- amorphous HfO2 with 6.7 OH per nm², reaction O-H* + Y(MeCp)3 → O-Y(MeCp)2* + MeCpH (Y(MeCp)3 = tris(methylcyclopentadienyl)yttrium) at a full inhibitor layer of aniline (bound by aniline + OH* → C6H6N* + H2O; 4.2 per nm²), less one molecule per cell,, 1.19 nm² cell: r²SCAN+rVV10 (remark: not checked against measurements; a surface atom is drawn up, over an unknown barrier; one patch of a glass that a learned potential made) reaction energy from the separated reactants to the adsorbed products 1.13 eV
- θ-TaN(0001) with a complete NH layer occupying the sites of the next N layer, reaction N-H* + MoO2Cl2 → N-MoO2Cl* + HCl, 0.89 nm² cell: RPBE//r²SCAN+rVV10 (remark: r2SCAN+rVV10 missed its lab check on barriers; crowded by its periodic images; its electronic state is in doubt; the adsorbed molecule is an ion) reaction barrier from the adsorbed state 1.82 eV
- pristine TiN(100), reaction [C4H9S]* + MoO2(acac)2 → acac* + [C4H9S]MoO2(acac) (MoO2(acac)2 = bis(acetylacetonato)dioxomolybdenum) at a full inhibitor layer of butanethiol (bound by BuSH → C4H9S* + ½ H2; 5.6 per nm²), 1.78 nm² cell, gas at 10 Pa: transition-state theory on r²SCAN+rVV10 (remark: not checked against measurements; from a constrained structure, not a true saddle; its electronic state is in doubt; the reference layer relaxed to a lower form; with estimated vibrations) log10 of the forward prefactor in s⁻¹ at 250 °C, with the adsorbed state as the initial state 9.0, log10(k/s⁻¹) from the adsorbed state at 250 °C -50.2
- clean W(110) surface, reaction [C6H5O]* + HfCl4 → Cl* + [C6H5O]HfCl3* at a full inhibitor layer of phenol (bound by phenol → C6H5O* + ½ H2; 2.7 per nm²), 1.48 nm² cell, gas at 10 Pa: transition-state theory on r²SCAN+rVV10 (remark: not checked against measurements; from a constrained structure, not a true saddle; the top may be a constrained point on the way into the layer; with estimated vibrations) Arrhenius activation energy for reaction from the adsorbed state (250 °C) 0.28 eV, log10 of the forward prefactor in s⁻¹ at 250 °C, with the adsorbed state as the initial state 13.4, log10(k/s⁻¹) from the adsorbed state at 250 °C 10.6, common logarithm of the rate coefficient for the reverse process (per second) at 250 °C 3.9, log10(r_fwd / s⁻¹) per site at 250 °C, reverse reaction neglected 3.7
- methyl-terminated amorphous SiO₂ with residual OH (2.8 Si-CH₃ and 1.4 OH per nm²), a model of SiOCH, reaction O-H* + Ru(EtCp)2 → O-Ru(EtCp)* + EtCpH (Ru(EtCp)2 = bis(ethylcyclopentadienyl)ruthenium) at a full inhibitor layer of (3-aminopropyl)triethoxysilane (bound by APTES + H* → SiC7H18NO2* + C2H6O; 0.7 per nm²), 1.45 nm² cell, gas at 10 Pa: transition-state theory on r²SCAN+rVV10 (remark: not checked against measurements; one patch of a glass that a learned potential made; the slab may have a lower form; with estimated vibrations) log10 of the forward prefactor in s⁻¹ at 250 °C, with the adsorbed state as the initial state 13.2, log10(k/s⁻¹) from the adsorbed state at 250 °C -12.1
- β-Si3N4(0001) with 6.0 OH and 6.0 NH per nm², carrying the product of O-H* + Mo(NtBu)2(NMe2)2 → O-Mo(NtBu)2(NMe2)* + HNMe2, reaction Mo(NtBu)2(NMe2)* + H2 → MoH(NtBu)2* + HNMe2, 1.50 nm² cell, gas at 10 Pa: transition-state theory on HSE06-D3(BJ)//r²SCAN+rVV10 (remark: not checked against measurements; the adsorbed and transition states count from slightly different forms of the surface; the precursor's own reaction is doubtful; the reference surface relaxed to a lower form; the slab has a lower form) log10 of the net rate per site in s⁻¹ at 150 °C, for this reaction in the absence of competing ones -14.2, log10 of the net rate per site in s⁻¹ at 250 °C, for this reaction in the absence of competing ones -11.0, log10 of the net rate per site in s⁻¹ at 350 °C, for this reaction in the absence of competing ones -8.8, log10 of the net rate per site in s⁻¹ at 450 °C, for this reaction in the absence of competing ones -7.2
- clean Cu(111) surface, reaction [C4H9S]* + RuCpEt(CO)2 → Et* + [C4H9S]Ru(C5H5)(CO)2 (RuCpEt(CO)2 = dicarbonyl(cyclopentadienyl)(ethyl)ruthenium) at a full inhibitor layer of butanethiol (bound by BuSH → C4H9S* + ½ H2; 6.1 per nm²), 1.48 nm² cell: r²SCAN+rVV10 (remark: not checked against measurements; a surface atom is drawn up, over an unknown barrier; an inhibitor lifts off the surface, over an unknown barrier; from a constrained structure, not a true saddle) transition-state level, with the zero of energy at the separated reactants 4.98 eV, reaction barrier from the adsorbed state 5.37 eV
- Si(100)-(2×1) with H-Si-Si-H surface dimers (one H per dimer atom), reaction Si-H* + Hf(OiPr)4 → Si-OiPr* + HfH(OiPr)3 (Hf(OiPr)4 = tetraisopropoxohafnium), 2.36 nm² cell: r²SCAN+rVV10 dTS(Si–O) of the bond formed in the reaction 2.07 Å, dTS(Hf–H) of the bond formed in the reaction 2.68 Å, dTS(Si–H) of the bond cleaved in the reaction 1.53 Å, dTS(Hf–O) of the bond cleaved in the reaction 2.08 Å, minimum possible magnitude of the transition state's imaginary frequency 81 cm^-1, ZPE(TS) − ZPE(separated reactants) 0.04 eV
- clean Ru(0001) surface, bis(cyclopentadienyl)dimethylhafnium adsorbed on a full inhibitor layer of butanethiol (bound by BuSH → C4H9S* + ½ H2; 5.7 per nm²), less one molecule per cell,, 1.57 nm² cell, gas at 10 Pa: transition-state theory on r²SCAN+rVV10 (remark: not checked against measurements; with estimated vibrations) log10 of the equilibrium fractional coverage of the molecular (non-dissociated) precursor state at 250 °C, ignoring its reactions -8.4
- amorphous Al₂O₃ slab terminated by 7.2 F per nm², reaction F* + HfCl4 → Cl* + HfFCl3 at a full inhibitor layer of aniline (bound by aniline → aniline*; 0.9 per nm²), 1.11 nm² cell: r²SCAN+rVV10 (remark: not checked against measurements; in the adsorbed product the ligand only bridges to the surface; one patch of a glass that a learned potential made; the slab has a lower form) reaction energy from the separated reactants to the adsorbed products -1.42 eV
- product state of O-H* + Ru(cymene)(chd) → O-Ru(cymene)(chd·H)* on amorphous TiO₂ with 4.1 OH per nm², reaction Ru(cymene)(chd·H)* + H2 → RuH(cymene)(chd·H)* + H* (with that H on an atom that held the fragment, and then RuC16H24 leaves to the gas), 1.46 nm² cell: r²SCAN+rVV10 (remark: not checked against measurements; a lower path may exist; one patch of a glass that a learned potential made) reaction barrier from the adsorbed state 1.19 eV, transition-state level, with the zero of energy at the separated reactants 1.11 eV
- amorphous WO3 with 4.1 OH per nm² (a model of tungsten's native oxide), carrying the product of Mo(C6H6)2 → Mo(C6H6)* + C6H6, reaction Mo(C6H6)* + H2 → MoH(C6H6·H)*, 1.46 nm² cell: optB88-vdW//r²SCAN+rVV10 (remark: not checked against measurements; a higher saddle may lie on the way; a lower path may exist; one patch of a glass that a learned potential made; the precursor's own reaction is doubtful; the reference surface relaxed to a lower form; the saddle may be that of another motion; the surface rearranged as it relaxed) transition-state level, with the zero of energy at the separated reactants 0.98 eV
- Ge(100)-(2×1) with H-Ge-Ge-H surface dimers (one H per dimer atom), MoF6 adsorbed, 1.28 nm² cell, gas at 10 Pa: transition-state theory on r²SCAN+rVV10 (remark: not checked against measurements; an electron probably moves on adsorption) log10 of the equilibrium fractional coverage of the molecular (non-dissociated) precursor state at 250 °C, ignoring its reactions -4.9
- bare Mo(110), reaction CH3O3S* → CH3O2S* + O* at a full inhibitor layer of methanesulfonic acid (bound by MeSO3H → CH3SO3* + ½ H2; 5.9 per nm²), 1.54 nm² cell: transition-state theory on rev-vdW-DF2//r²SCAN+rVV10 (remark: r2SCAN+rVV10 missed its lab check on layers' densities and losses; the products may lie far above their lowest places; with estimated vibrations) common logarithm of the rate coefficient for the reverse process (per second) at 250 °C 4.7
- TiN(111), with a full layer of NH in the places of the next N versus amorphous SiO2 with 4.1 OH per nm², initial uptake of bis(cyclopentadienyl)ruthenium with no inhibitor, precursor at 10 Pa: transition-state theory on rev-vdW-DF2//r²SCAN+rVV10 (no better than guessing on published processes) (remark: this method missed its lab check on sticking probabilities; first steps on ideal surfaces, not a film's selectivity; one patch of a glass that a learned potential made; the slab has a lower form; this approach missed its lab check on selectivity) lg of the NH-covered TiN/SiO₂ uptake rate ratio at 150 °C -14.7, lg of the NH-covered TiN/SiO₂ uptake rate ratio at 250 °C -12.6, lg of the NH-covered TiN/SiO₂ uptake rate ratio at 350 °C -11.1
- hydrogen-terminated 4H-SiC(0001) surface with one H bonded to each topmost Si, reaction Si-H* + Hf(MeCp)2Me(OMe) → Si-Hf(MeCp)2(OMe)* + CH4 (Hf(MeCp)2Me(OMe) = methoxo(methyl)bis(methylcyclopentadienyl)hafnium), 0.98 nm² cell: rev-vdW-DF2//r²SCAN+rVV10 (remark: r2SCAN+rVV10 missed its lab check on barriers; a lower path may exist; on the hexagonally stacked one of this polytype's two terraces) reaction barrier from the adsorbed state 2.18 eV, transition-state level, with the zero of energy at the separated reactants 1.59 eV
- hydroxylated rutile SnO₂(110) (4.7 terminal and 4.7 bridging OH per nm²), reaction O-H* + HfCp(NMe2)3 → O-Hf(C5H5)(NMe2)2* + HNMe2 (HfCp(NMe2)3 = (cyclopentadienyl)tris(dimethylamido)hafnium), 1.29 nm² cell, gas at 10 Pa: transition-state theory on HSE06-D3(BJ)//r²SCAN+rVV10 (remark: r2SCAN+rVV10 missed its lab check on sticking probabilities; an electron probably moves on adsorption; an upper limit; no saddle was found; sensitive to the slab's thickness) log10 of the net rate per site in s⁻¹ at 150 °C, for this reaction in the absence of competing ones 4.1, log10 of the net rate per site in s⁻¹ at 250 °C, for this reaction in the absence of competing ones 4.1, log10 of the net rate per site in s⁻¹ at 350 °C, for this reaction in the absence of competing ones 4.0, log10 of the net rate per site in s⁻¹ at 450 °C, for this reaction in the absence of competing ones 4.0
- clean Co(0001) surface, reaction [C6H5N]H* + CoCp(CO)2 → [C6H5N]Co(CO)2* + CpH (CoCp(CO)2 = dicarbonyl(cyclopentadienyl)cobalt) at a full inhibitor layer of aniline (bound by aniline → C6H6N* + ½ H2; 2.0 per nm²), 1.47 nm² cell, gas at 10 Pa: transition-state theory on optB88-vdW//r²SCAN+rVV10 (remark: not checked against measurements; with estimated vibrations) log10(k/s⁻¹) from the adsorbed state at 250 °C -2.2
- amorphous MoO3 with 4.1 OH per nm² (a model of molybdenum's native oxide), H2O adsorbed on a full inhibitor layer of ethanol (bound by EtOH + OH* → C2H5O* + H2O; 3.4 per nm²), 1.46 nm² cell: optB88-vdW//r²SCAN+rVV10 (remark: r2SCAN+rVV10 missed its lab check on layers' densities and losses; one patch of a glass that a learned potential made) energy change on adsorption of the intact molecule (negative if bound) -0.42 eV
- Co native oxide surface model: wurtzite CoO(0001), 5.7 OH/nm², all bridging, bis(ethylcyclopentadienyl)ruthenium adsorbed on a full inhibitor layer of (dimethylamino)trimethylsilane (bound by SiMe3(NMe2) + H* → SiC3H9* + C2H7N; 2.8 per nm²), 1.40 nm² cell: transition-state theory on HSE06-D3(BJ)//r²SCAN+rVV10 (remark: not checked against measurements; with estimated vibrations) log10 k_des (k_des in s⁻¹) for desorption of the intact molecule at 150 °C 11.8
- OH-terminated hexagonal La₂O₃(0001) at a coverage of 10.0 OH nm⁻², reaction O-H* + Ru(EtCp)2 → O-Ru(EtCp)* + EtCpH (Ru(EtCp)2 = bis(ethylcyclopentadienyl)ruthenium) at a full inhibitor layer of aniline (bound by aniline + OH* → C6H6N* + H2O; 3.3 per nm²), 1.20 nm² cell, gas at 10 Pa: transition-state theory on optB88-vdW//r²SCAN+rVV10 (remark: not checked against measurements; from a constrained structure, not a true saddle; the final products' energy is unknown; the slab has a lower form; the surface has many forms, and lower ones may exist; with estimated vibrations) log10 of the net rate per site in s⁻¹ at 150 °C, for this reaction in the absence of competing ones -56.1, log10 of the net rate per site in s⁻¹ at 250 °C, for this reaction in the absence of competing ones -45.7, log10 of the net rate per site in s⁻¹ at 350 °C, for this reaction in the absence of competing ones -38.6
- bare W(110) versus GaN(0001), with OH on three in four of the top Ga atoms and H2O on the rest, initial uptake of tetrakis(dimethylamido)hafnium with no inhibitor, precursor at 10 Pa: transition-state theory on optB88-vdW//r²SCAN+rVV10 (no better than guessing on published processes) (remark: r2SCAN+rVV10 missed its lab check on sticking probabilities; first steps on ideal surfaces, not a film's selectivity; the slab has a lower form; this approach missed its lab check on selectivity; uptake on GaN may be too low; uptake on W(110) may be too high) orders of magnitude by which uptake on W(110) is faster than on GaN at 150 °C 0.5, orders of magnitude by which uptake on W(110) is faster than on GaN at 250 °C 2.2, orders of magnitude by which uptake on W(110) is faster than on GaN at 350 °C 3.5